First-principles data

* TlO3Cl in R3m, (11-20) surface, 8.9 Å film: GW (G₀W₀@r²SCAN) theoretical smallest direct gap 7.077 eV